Compound, System, Method, Remark, Quadrupole coupling C_Q of ¹⁷O [MHz]
amorphous InGaZnO4 (a-InGaZnO4), "O atom (bonded to 1 In, 1 Ga and 2 Zn; 3.08 Å from the defect) at interstitial H (charge +1; as a hydroxyl; nearest metals Zn at 2.3 Å, Ga at 2.5 Å, Zn at 2.6 Å, Ga at 2.7 Å and Zn at 3.4 Å)", LAK on r²SCAN geometries, such values missed their lab check; a learned potential made the glass, -2.72